DFT results

alpha-quartz SiO2 [P3221], oxygen-site carbon complexed with sodium in an interstitial position (C_O–Na_i), charge -1, atom: O with 1 Si at 1.55 Å and 1 Na at 2.17 Å, 1.8 Å from the defect | r²SCAN | O Bader charge q (ground state): -1.57 e | change in O Bader charge relative to the perfect crystal: 0.06 e